{"compound": "SnGd", "space_group": "Pm-3m, No. 221", "method": "PBEsol+U", "net magnetic moment μ [μB/atom]": 3.81}
{"compound": "SnPbGa2Rb2", "space_group": "P4mm, No. 99", "method": "PBEsol+D3", "remark": "doubtful: it includes the strain energy of another functional's geometry", "E_f [eV atom⁻¹]": -0.20}